Computed values

Formula; System; Theory; Remark; qB(reacting W, TS) from Bader charge analysis [e]; qB(reacting C, TS) from Bader charge analysis [e]; qB(reacting H, TS) from Bader charge analysis [e]
pristine W(110); "reaction Mo(NMe2)4 → C8H23MoN4* + H* (by C-H scission; Mo(NMe2)4 = tetrakis(dimethylamido)molybdenum) at a full inhibitor layer of acetic acid (bound by AcOH → C2H3O2* + ½ H2; 7.4 per nm²), less one molecule per cell,, 1.48 nm² surface unit cell"; r²SCAN+rVV10; "an unconfirmed saddle; the inhibitors move aside, over an unknown barrier"; 0.21; 0.53; -0.30